DFT results

r2SCAN+rVV10 with HSE06 band edges predicts that a Ba antisite on the Bi site in BaBi2O4 (C2/m) (on the 4i (0.1, 0, 0.81) site) (remark: further charges may be stable) has a (3+/0) thermodynamic transition level above the valence band edge of 0.90 eV, a (3+/0) thermodynamic transition level below the conduction band edge of 2.81 eV, a (0/-) thermodynamic transition level above the valence band edge of 1.33 eV and a (0/-) thermodynamic transition level below the conduction band edge of 2.39 eV.